r2SCAN+rVV10 predicts that indium monochloride (InCl) [Cmcm] has an elastic constant (C44) of 13.1 GPa, an elastic constant (C55) of 18.4 GPa and an elastic constant (C66) of 7.9 GPa.